DFT results

Formula & Symmetry & System & Theory & Result \\
\hline
wurtzite AlN & #186 & aluminum vacancy, charge -2, spin 1/2, about Cs symmetry, nucleus: Al with 4 N at 1.80 to 1.93 Å, 3.76 Å from the atom with the most spin, mean of 4 alike & HSE06 hybrid DFT & ²⁷Al quadrupolar coupling constant -9.38 MHz; EFG asymmetry parameter η 0.12; net spin within the atom's Voronoi cell -0.001 electrons \\
α-Al2O3 & #167 & chlorine substitutional on oxygen paired with an oxygen vacancy, charge 0, spin 1/2, about C1 symmetry, nucleus: Al with 2 O at 1.85 to 1.93 Å and 1 Cl at 2.27 Å, with the most spin & DD-PBE0 on HSE06 geometries & ²⁷Al quadrupolar coupling constant 14.9 MHz; net spin within the atom's Voronoi cell 0.281 electrons \\